First-principles data

AlCl3 adsorbed on bare Pt(111), coverage 0.94 per nm², intact / rev-vdW-DF2 (remark: the same calculation in r2SCAN+rVV10 missed its lab check) / ΔE_ads relative to ½ Al2Cl6(g) -1.16 eV
AlCl3 adsorbed on bare Rh(111), coverage 1.01 per nm², intact / vdW-DF2 (remark: the same calculation in r2SCAN+rVV10 missed its lab check; at best metastable, as a reacted form is lower in r2SCAN+rVV10) / ΔE_ads relative to ½ Al2Cl6(g) -0.90 eV
atomic sulfur on Ir(111), sulfur coverage of 1.7 nm⁻², most stable position / BEEF-vdW on rescaled rev-vdW-DF2 geometries (remark: the same calculation in rev-vdW-DF2 missed its lab check on pure metals) / adsorption energy E_ad of sulfur with μ_S = E(H2S) − E(H2) (gas-phase molecules, E_ad < 0 exothermic) -2.12 eV
atomic N on the Ru(10-10) surface, 1.4 N atoms/nm², most stable site / BEEF-vdW on rescaled rev-vdW-DF2 geometries (remark: the same calculation in rev-vdW-DF2 missed its lab check on pure metals) / E_ad of N with μ_N = E(NH3) − (3/2) E(H2) (gas-phase molecules, negative if exothermic) 0.29 eV
atomic phosphorus on Cu(110), phosphorus coverage of 1.8 nm⁻², most stable position / RPBE on rescaled rev-vdW-DF2 geometries (remark: the same calculation in rev-vdW-DF2 missed its lab check on pure metals) / E_ad of P with μ_P = E(PH3) − (3/2) E(H2) (gas-phase molecules, negative if exothermic) -0.81 eV
atomic C on the Si-terminated CoSi2(111) surface, 2.0 C atoms/nm², most stable site / r²SCAN+rVV10 on rescaled rev-vdW-DF2 geometries (remark: the same calculation in rev-vdW-DF2 missed its lab check on pure metals; the thin clean slab is slightly more stable with its upper planes slid) / adsorption energy of carbon with respect to gaseous CH4 less 2 H2 (negative values are exothermic) 3.47 eV
clean GaAs(001)-c(4×4)β, reaction GaCH3(g) → GaCH3* (adsorption of a growth species), 1.28 nm² cell / HSE06-D3(BJ)//r²SCAN+rVV10 (remark: not checked against measurements; includes a rearrangement of the surface) / E_ads (negative for exothermic adsorption) -2.22 eV
AlCl3/4H-SiC(11-20) (bare), molecular adsorbate, areal density 0.93 nm⁻² / ωB97M-V//r²SCAN+rVV10 (remark: the same calculation in r2SCAN+rVV10 missed its lab check) / ΔE_ads relative to ½ Al2Cl6(g) -3.03 eV
AlMe3 adsorbed on fluorinated bixbyite In2O3(111), with 10.1 F per nm², molecular adsorbate, areal density 0.56 nm⁻² / HSE06-D3//r²SCAN+rVV10 (remark: not checked against measurements; partly dissociated, with a bond stretched by over 18%; one of several forms of this termination; at best metastable, as a reacted form is lower in r2SCAN+rVV10) / ΔE_ads relative to ½ Al2(CH3)6(g) -1.69 eV
atomic oxygen on Al(111), oxygen coverage of 2.0 nm⁻², most stable position / BEEF-vdW on rescaled rev-vdW-DF2 geometries (remark: the same calculation in rev-vdW-DF2 missed its lab check on pure metals) / adsorption energy E_ad of oxygen with μ_O = E(H2O) − E(H2) (gas-phase molecules, E_ad < 0 exothermic) -1.96 eV
one Ne atom on unsupported monolayer graphene containing a six-atom ring vacancy with substitutional O at its 6 edge sites / RPBE-D3(0) on r²SCAN+rVV10 geometries (remark: r2SCAN+rVV10 missed its lab check on the few such cases measured) / adsorption energy at the physisorption minimum (negative for binding) -0.045 eV
clean mixed-dimer InP(001)-(2×4) surface, reaction As2(g) → As2* (adsorption of a growth species), 2.77 nm² supercell / r²SCAN+rVV10 (remark: not checked against measurements; a bond of the slab itself opens) / E_ads (negative for exothermic adsorption) -3.01 eV
clean Si(001)-(2×1) with its surface layer replaced by Ge, reaction As4(g) → As4* (adsorption of a growth species), 2.36 nm² supercell / rev-vdW-DF2//r²SCAN+rVV10 (remark: not checked against measurements) / E_ads (negative for exothermic adsorption) -1.24 eV
B/Al3Sc(111) (Al–Sc-terminated surface), boron coverage of 1.1 nm⁻², most stable position / r²SCAN+rVV10 on rescaled rev-vdW-DF2 geometries (remark: the same calculation in rev-vdW-DF2 missed its lab check on pure metals) / E_ad of B with μ_B = E(BH3) − (3/2) E(H2) (gas-phase molecules, negative if exothermic) -0.44 eV
AlCl3 adsorbed on Si(111), with one F on each top Si atom, coverage 0.87 per nm², intact / ωB97M-V//r²SCAN+rVV10 (remark: not checked against measurements; an idealized termination) / ΔE_ads relative to ½ Al2Cl6(g) 0.10 eV
clean GaSb(110) surface, reaction GaCH3(g) → GaCH3* (adsorption of a growth species), 1.58 nm² supercell / ωB97M-V//r²SCAN+rVV10 (remark: not checked against measurements) / E_ads (negative for exothermic adsorption) -1.43 eV